Amm2 BaTiO3(010) on F-43m InP(110)
functional: r2SCAN+rVV10 with HSE06 band edges
VBO (BaTiO3 relative to InP): -3.12 eV
CBO (BaTiO3 relative to InP): -0.989 eV

CrSi2-type TaGe2(10-10) grown on cubic CaO(100)
functional: r2SCAN+rVV10
remark: this method failed a lab check: work of separation
work of separation (WoS): 1.47 J m-2

PbHg4CdZn3Sn3O16 (P2)
functional: r²SCAN
volume per atom: 14 Å3/atom

A15 W(110) grown on fcc Cu(110), lattice match 2
functional: r2SCAN+rVV10
work of separation (WoS): 4.39 J m-2
shortest interfacial contact distance: 2.44 Å
work function of W minus that of Cu: 0.179 eV

Fm-3m SrO(100) on Fd-3m La2Hf2O7(110)
functional: r2SCAN+rVV10 with HSE06 band edges
VBO (SrO relative to La2Hf2O7): 0.580 eV
CBO (SrO relative to La2Hf2O7): -0.549 eV

Zr5Si3 on ZnSe(110)
functional: r2SCAN with HSE06 band edges
remark: this method failed a lab check: a barrier's change between two contacts on one III–V crystal; this method failed a lab check: a barrier's change between two nitrides or other such compounds on Si or Ge
Schottky barrier to the conduction band: 0.246 eV
Schottky barrier to the valence band: 2.04 eV

BeGeN2 (P41212)
functional: r²SCAN
net magnetic moment μ: 0.0 μ_B/atom

Hf5ZrTi3 (P63/mcm)
functional: r²SCAN
shear modulus of elasticity: 61 GPa
modulus of elasticity in tension: 152 GPa

V6C5 (P3112)
functional: r²SCAN
energy released on reaction with solid magnesium: 0.00 eV per Mg atom
first-step magnesium uptake by weight of starting material: 0.0 %

HfVCr (Imma)
functional: r²SCAN
formation enthalpy: 0.0 eV atom⁻¹

In0.8125Ga0.1875As/In0.1875Al0.8125As0.6875Sb0.3125 on InP(001)
functional: HSE06 + spin-orbit coupling
CBO (In0.1875Al0.8125As0.6875Sb0.3125 relative to In0.8125Ga0.1875As): 1.07 eV
VBO (In0.8125Ga0.1875As relative to In0.1875Al0.8125As0.6875Sb0.3125): 0.134 eV
calculated band gap of In0.8125Ga0.1875As: 0.421 eV
calculated band gap of In0.1875Al0.8125As0.6875Sb0.3125: 1.62 eV

Cd3GeO5 (P4/nmm)
functional: r²SCAN
volume per atom: 14 Å3/atom